Computed values

compound; symmetry; system; theory; result; measured
hexagonal LiMnBO₃; -; -; r²SCAN+U; "theoretical density 3.32 g/cc; energy relative to competing phases -23 meV atom⁻¹"; -
Sc₄NiCu; F4̄3m; -; r2SCAN meta-GGA; "theoretical density 4.41 g/cc; energy relative to competing phases 12 meV atom⁻¹; cohesive energy E_c 4.36 eV per atom; N(E_F) 0.94 per eV per atom"; -
CaYO2(O2); Cm; -; r²SCAN+rVV10; "theoretical density 3.89 g/cc; energy relative to competing phases 115 meV atom⁻¹; cohesive energy E_c 5.64 eV per atom"; -
BaIn2Te4; I422; -; r²SCAN+rVV10; "theoretical density 5.57 g/cc; energy relative to competing phases 12 meV atom⁻¹; cohesive energy E_c 3.45 eV per atom"; -
CaNi₅Zn₇; Imm2; -; r2SCAN meta-GGA; "theoretical density 7.48 g/cc; energy relative to competing phases 31 meV atom⁻¹; cohesive energy E_c 2.99 eV per atom; N(E_F) 0.38 per eV per atom"; -
Ta₄W₁₄Si₃₆C; Pm; nonmagnetic calculation; r2SCAN meta-GGA; "theoretical density 9.62 g/cc; cohesive energy E_c 6.04 eV per atom; N(E_F) 0.221 per eV per atom"; -
β-CdUO₄; -; -; r2SCAN meta-GGA; "theoretical density 8.05 g/cc; energy relative to competing phases -54 meV atom⁻¹; cohesive energy E_c 5.64 eV per atom"; -
Zn5In2S8; I-4m2; -; r2SCAN meta-GGA; "theoretical density 4.17 g/cc; energy relative to competing phases 27 meV atom⁻¹; cohesive energy E_c 3.25 eV per atom"; -
hexagonal GaTe; P6₃/mmc; -; r²SCAN+rVV10; "theoretical density 5.38 g/cc; energy relative to competing phases -83 meV atom⁻¹; cohesive energy E_c 3.18 eV per atom"; GaTe (monoclinic, C2/m): density 5.44 g/cm³
BaNb₂O₆; Pmma; -; r2SCAN meta-GGA; "theoretical density 5.48 g/cc; energy relative to competing phases 36 meV atom⁻¹; cohesive energy E_c 6.63 eV per atom"; BaNb2O6 (phase not stated): density 5.44 g/cm³
K₂CuSb; Cmcm; -; r²SCAN+rVV10; "theoretical density 3.46 g/cc; energy relative to competing phases 30 meV atom⁻¹; cohesive energy E_c 2.58 eV per atom"; -
RbLuZnSe₃; Cmcm; -; r2SCAN meta-GGA; "theoretical density 5.56 g/cc; energy relative to competing phases -12 meV atom⁻¹; cohesive energy E_c 3.96 eV per atom"; -
Li₃TeSe₃Cl; R3m; -; r²SCAN+rVV10; "theoretical density 3.46 g/cc; energy relative to competing phases 47 meV atom⁻¹; cohesive energy E_c 3.14 eV per atom"; -
Cu₂Mg(PO₄)₂; P1; -; r²SCAN+U+rVV10; "theoretical density 4.06 g/cc; energy relative to competing phases 0 meV atom⁻¹"; -
CoGe15Te8Se8; P1; -; r2SCAN meta-GGA; "theoretical density 5.62 g/cc; energy relative to competing phases 93 meV atom⁻¹; cohesive energy E_c 3.24 eV per atom"; -
CuIn3P2S2; P-4m2; -; r2SCAN meta-GGA; "theoretical density 4.73 g/cc; energy relative to competing phases 15 meV atom⁻¹; cohesive energy E_c 3.47 eV per atom"; -
CaNi; R3̄m; -; r²SCAN+rVV10; "theoretical density 3.37 g/cc; energy relative to competing phases 7 meV atom⁻¹; cohesive energy E_c 3.65 eV per atom; N(E_F) 0.67 per eV per atom"; -
MgZn₃Te₄; P4̄3m; -; r2SCAN meta-GGA; "theoretical density 5.08 g/cc; energy relative to competing phases 16 meV atom⁻¹; cohesive energy E_c 2.58 eV per atom"; -
BaCu2Ga2; C2/m; -; r2SCAN meta-GGA; "theoretical density 5.99 g/cc; cohesive energy E_c 3.40 eV per atom; N(E_F) 0.415 per eV per atom"; -
SrSnS₃; Pnma; -; r2SCAN meta-GGA; "theoretical density 4.37 g/cc; energy relative to competing phases 4 meV atom⁻¹; cohesive energy E_c 4.08 eV per atom"; -
Na6Sr18MgRu5O36; P-3; -; r2SCAN meta-GGA; "theoretical density 5.05 g/cc; energy relative to competing phases 27 meV atom⁻¹; cohesive energy E_c 5.03 eV per atom; N(E_F) 0.41 per eV per atom"; -
HfGe; Immm; -; r2SCAN meta-GGA; "theoretical density 9.94 g/cc; energy relative to competing phases 208 meV atom⁻¹; cohesive energy E_c 5.61 eV per atom; N(E_F) 0.21 per eV per atom"; -
Heusler Fe2MnAl; Fm-3m; no spin; r2SCAN meta-GGA; "theoretical density 7.45 g/cc; cohesive energy E_c 3.73 eV per atom; N(E_F) 1.658 per eV per atom"; -
TaW₇; Im3̄m; -; r²SCAN+rVV10; "theoretical density 19.04 g/cc; energy relative to competing phases 1 meV atom⁻¹; cohesive energy E_c 8.45 eV per atom; N(E_F) 0.36 per eV per atom"; -
Cd₄ZnSe₅; R3m; -; r²SCAN+rVV10; "theoretical density 5.56 g/cc; energy relative to competing phases 17 meV atom⁻¹; cohesive energy E_c 2.77 eV per atom"; -
ZnNiAl₄O₈; F4̄3m; -; r2SCAN meta-GGA; "theoretical density 4.53 g/cc; energy relative to competing phases 35 meV atom⁻¹; cohesive energy E_c 5.85 eV per atom"; -
BaHg; Pm3̄m; -; r2SCAN meta-GGA; "theoretical density 7.77 g/cc; energy relative to competing phases -46 meV atom⁻¹; cohesive energy E_c 1.84 eV per atom; N(E_F) 0.69 per eV per atom"; -
AcPtAl; P2₁3; -; r2SCAN meta-GGA; "theoretical density 9.68 g/cc; energy relative to competing phases -47 meV atom⁻¹; cohesive energy E_c 5.38 eV per atom; N(E_F) 0.33 per eV per atom"; -
HfTa₂Te₆; P3̄1m; -; r²SCAN+D4; "theoretical density 8.41 g/cc; energy relative to competing phases 50 meV atom⁻¹; N(E_F) 0.57 per eV per atom"; -
johannsenite (CaMnSi₂O₆); -; -; r2SCAN meta-GGA; "theoretical density 3.56 g/cc; energy relative to competing phases -1 meV atom⁻¹; cohesive energy E_c 6.11 eV per atom"; density 3.6 g/cm³ (johannsenite)
Y₂Zn₃; Cmmm; -; r2SCAN meta-GGA; "theoretical density 5.88 g/cc; energy relative to competing phases 69 meV atom⁻¹; cohesive energy E_c 2.89 eV per atom; N(E_F) 0.78 per eV per atom"; -
La₃NiIr₂; Pnma; -; r2SCAN meta-GGA; "theoretical density 9.92 g/cc; energy relative to competing phases 24 meV atom⁻¹; cohesive energy E_c 5.74 eV per atom; N(E_F) 0.59 per eV per atom"; -